compound	space group	system	method	remark	result
monoclinic HfO$_2$	-	Ca-on-Hf substitution next to a Zr-on-Hf substitution (CaHf–ZrHf)	hybrid DFT (HSE06)	the host may rearrange around Ca_Hf–Zr_Hf(0); shallow levels aren't counted	highest charge state in which the defect is stable 0 e
(001) Ruddlesden–Popper NaO$_4$PrTi surface	-	top layer Na, then O, from the bulk band edges	DFT (r2SCAN)	4f levels left out	EA 2.02 eV
chalcopyrite AlAs$_2$In	-	Mg-on-Al substitution (MgAl), in the growth that favours it most	r2SCAN+rVV10 with HSE06 band edges	-	charge-state 0 formation energy (E$_F$ at the VB maximum) 1.20 eV; charge-state -1 formation energy (E$_F$ at the VB maximum) 1.24 eV
HgAsCl3	P21/c	-	r2SCAN+rVV10	-	average volume per atom 28.5 Å³ per atom
GeNb$_3$O$_6$	P6$_3$/mcm	-	DFT (r2SCAN)	-	first-neighbor distance r(Nb–O) 2.08 Å; first-neighbor distance r(Ge–O) 2.39 Å
C	Fd-3m	P on a lattice site next to S on a lattice site (PC–SC)	DFT (r2SCAN)	-	(+1/+2) double donor level above the valence band 1.75 eV; (-1/+1) transition level above the valence band 3.31 eV; (-2/-1) double acceptor level above the valence band 4.52 eV
BaPt2Si2	C2/c	(110) surface, ending in Ba over Si	DFT (r2SCAN)	-	work function φ 2.64 eV
(101) B$_2$Fe$_5$Si surface	I4/mcm	top layer Fe, then B	DFT (r2SCAN)	-	work function φ 4.26 eV
InGaZnO4	P2/m	Li on Zn's site next to a vacancy of In, an ordered alloy	PBE0	Li_Zn–v_In(0) can rearrange into a lower defect; the host may rearrange around Li_Zn–v_In(0); Li_Zn–v_In can rearrange into a lower defect; the host may rearrange around v_In(0)	binding energy of the complex ($\mathrm{Li_{Zn}}^{×}$ + $\mathrm{Vac_{In}}^{×}$ ⇌ ($\mathrm{Li_{Zn}}$–$\mathrm{Vac_{In}}$)$^{×}$, > 0 is attractive) 0.92 eV
FLaSe	P6$_3$/mmc	Ni-on-La substitution (NiLa)	r2SCAN with HSE06 band edges	-	(-1/0) acceptor level above the valence band 0.31 eV; (-1/0) acceptor level below the conduction band 2.31 eV; (-2/-1) double acceptor level above the valence band 2.02 eV; (-2/-1) double acceptor level below the conduction band 0.60 eV
AgInMg$_2$Se$_4$	I-42m	In vacancy defect (VIn)	hybrid DFT (HSE06)	further charges may be stable	(-3/-2) triple acceptor level above the valence band 1.93 eV; (-3/-2) triple acceptor level below the conduction band 0.28 eV
(101) CaPd$_2$SrZn surface	Imm2	top layer Zn, then Ca	DFT (r2SCAN)	-	work function φ 3.17 eV
(021) HfS$_4$Sr$_2$ surface	Pbam	top layer a half layer of S, then a half layer of S and Sr, from the bulk band edges	hybrid DFT (HSE06)	-	valence band maximum below the vacuum level 5.69 eV
(001) CuFe$_2$Ge$_2$ surface	Pmma	top layer a half layer of Cu, then Fe	DFT (r2SCAN)	-	direction-averaged surface stress (tensile positive) 0.1 N/m
(111) MnN surface	F-43m	top layer N, then Mn and, on the other side, top layer Mn, then N	DFT (r2SCAN)	-	average surface energy 1.23 J/m^2; mean surface stress (f$_{xx}$ + f$_{yy}$)/2 (tension positive) -2.5 N/m
(011) CoGe surface	Pnma	top layer Ge, then Co, from the bulk band edges	hybrid DFT (HSE06)	-	valence band maximum below the vacuum level 4.53 eV